Computed values

Crystal  Functional  Remark  Result
a-Si0.63Sr0.21K0.16O1.55  r2SCAN+rVV10  a learned potential made the glass  density 2.852 g/cm³; Young's modulus 53.1 GPa; mean coordination of the cations 5.04; mean bond length 2.168 Å; formation energy -3.01 eV/atom
Fe–Y–B metallic glass (70 at.% Fe, 10 at.% Y and 20 at.% B)  r²SCAN  a learned potential made the glass  density 6.722 g/cm³; mean coordination 11.7; mean bond length 2.561 Å; formation energy 0.0177 eV/atom
a-Ge0.27Te0.28Se0.45  r2SCAN+rVV10  a learned potential made the glass  density 4.627 g/cm³; Young's modulus 15.5 GPa; mean coordination 2.54; mean bond length 2.479 Å; formation energy -0.103 eV/atom
a-Ge0.44Sb0.2Te0.3Se0.06  r2SCAN+rVV10  a learned potential made the glass  density 5.526 g/cm³; Young's modulus 32.4 GPa; mean coordination 3.15; mean bond length 2.662 Å; formation energy 0.0747 eV/atom
a-Ni0.5Ti0.28N0.22  r²SCAN  a learned potential made the glass  density 6.825 g/cm³; mean coordination 10.4; mean bond length 2.481 Å; formation energy -0.627 eV/atom
a-Ge0.24Sb0.08Te0.18S0.5  r2SCAN+rVV10  a learned potential made the glass  density 3.755 g/cm³; Young's modulus 19.2 GPa; mean coordination 2.59; mean bond length 2.385 Å; formation energy -0.201 eV/atom
Ta0.52Hf0.3Au0.18 metallic glass  r²SCAN  a learned potential made the glass  density 15.64 g/cm³; mean coordination 12.4; mean bond length 3.018 Å; formation energy 0.00424 eV/atom
a-Zr0.8Bi0.2O1.9  r2SCAN+rVV10  a learned potential made the glass  density 6.266 g/cm³; Young's modulus 117 GPa; mean coordination of the cations 6.32; mean bond length 2.165 Å; formation energy -3.25 eV/atom